Calculated properties

r2SCAN gives a Nb-on-W substitution in potassium tungstate [P1̄] (substitution level 1/4) a calculated largest eigenvalue gap in the neighborhood of the Fermi level of 4.164 eV and a calculated HOMO-LUMO energy gap ΔE_HL of 0.702 eV.